Simulation summary

CuGaS2 (P63/mmc) was studied in MACE-MPA-0 (machine-learned potential), where its lowest optical phonon at the zone centre (negative if imaginary) equals 21.43 cm⁻¹.
Within GGA-PBEsol, L12 Pt3Sn (Pm-3m) is found to have a lowest optical phonon at the zone centre (negative if imaginary) of 90.80 cm⁻¹.
Within PET-MAD-S 1.6 (machine-learned potential), ordered PdSe₀.₅Te₀.₅ (No. 187) ((0001) biaxial strain, ε = +2%) is found to have a lowest optical phonon at the zone centre (negative if imaginary) of 55.62 cm⁻¹.
Within SevenNet-l3i5+D3(BJ) (machine-learned potential), Ti2N2Se (Cmc21) is found to have a lowest optical phonon at the zone centre (negative if imaginary) of 38.94 cm⁻¹.